We ran LAK on r²SCAN geometries on an O atom (bonded to 2 In and 1 Ga; 2.69 Å from the defect) at an O vacancy holding one H (charge -1; as H on metal; the missing O was bonded to 1 In, 1 Ga and 1 Zn; nearest metals Ga at 1.4 Å, In at 1.7 Å, Zn at 2.2 Å, Zn at 3.3 Å and In at 3.5 Å) in amorphous InGaZnO4 (remark: such values missed their lab check; a learned potential made the glass; metals trap two of the electrons, and in HSE06 such forms are almost never as stable as charge +1; the sign means little, as η is near 1) and found that its nuclear quadrupole coupling constant C_Q of ¹⁷O is 4.41 MHz.